Calculated properties

Compound  Space group  Case  Method  Remark  Maximum zone-center phonon frequency (no LO-TO splitting) [cm^-1]
ordered Hf0.25Zr0.5Ti0.25O2  I-42m, no. 121  (001) biaxial strain, ε = -1%  PBEsol  without LO-TO splitting  747